First-principles data

Ga7Zn2K2P9 (Imm2); r2SCAN+rVV10; magnetic moment 0.0 μ_B/atom
La3ScNi3Pt (Pmm2); r2SCAN; magnetic moment 0.0 μ_B/atom
Ta4BTe8 (Pbam); r2SCAN; magnetic moment 0.0 μ_B/atom
GaRu2Er3Ge2 (Cmc21); r2SCAN (remark: 4f moments left out); magnetic moment 0.0 μ_B/atom